Calculated properties

formula & system & method & remark & result \\
\hline
Si(100)-(2×1):H (one H per dimer atom) & reaction Si-H* + La(iPrCp)3 → Si-La(iPrCp)2* + iPrCpH (ligand exchange on a hydrogen-ended surface), 1.18 nm² supercell & r2SCAN+rVV10 & crowded by its periodic images & TS bond length of the new H-C bond 1.37 Å; TS bond length of the new La-Si bond 3.57 Å; saddle-point distance R(Si···H) of the bond broken in the reaction 1.97 Å; La-C distance at the transition state (a bond that the reaction breaks, shortest of 5) 2.93 Å; La-C distance at the transition state (a bond that the reaction breaks, longest of 5) 2.99 Å; lower limit of the transition-state imaginary vibrational frequency 781 1/cm \\
hydroxylated rutile-phase SnO2(110) bearing 4.7 terminal and 4.7 bridging OH groups per nm² & reaction O-H* + ZnEt2 → O-ZnEt* + C2H6 (first ligand exchange), 1.29 nm² surface cell & r2SCAN+rVV10 & sensitive to the slab's thickness & d(H–C) at the TS (bond formed) 1.53 Å; d(Zn–O) at the TS (bond formed) 2.08 Å; R(O-H) in the transition-state geometry, bond broken 1.14 Å; R(Zn-C) in the transition-state geometry, bond broken 2.12 Å; lower limit of the transition-state imaginary frequency 720 1/cm \\
(101) face of α-cristobalite (SiO2) bearing 4.9 single silanols (≡Si–OH) per square nanometre & reaction La-O-H* + ZnEt2 → La-O-ZnEt* + C2H6 (next cycle's ligand exchange; following O-H* + LaCp3 → O-La(C5H5)2* + CpH and then O-La(C5H5)2* + H2O → O-La(C5H5)(OH)* + CpH and then O-La(C5H5)(OH)* + H2O → O-La(OH)2* + CpH; the grafted La is bonded to two O and two OH of the surface), 1.63 nm² supercell & r2SCAN+rVV10 & the starting surface has a lower form & TS bond length of the new H-C bond 1.48 Å; TS bond length of the new Zn-O bond 2.67 Å; saddle-point distance R(O···H) of the bond broken in the reaction 1.19 Å; saddle-point distance R(Zn···C) of the bond broken in the reaction 2.10 Å; lower limit of the transition-state imaginary vibrational frequency 831 1/cm \\